Calculated properties

With r2SCAN, we obtain for Ag₃Se₂ [Fdd2] a closest Ag–Se contact distance of 2.62 angstrom.

With r2SCAN, we obtain for CsBiCr2O8 [P-3] a closest Cr–O contact distance of 1.60 angstrom, a closest Bi–O contact distance of 2.31 angstrom and a closest Cs–O contact distance of 3.26 angstrom.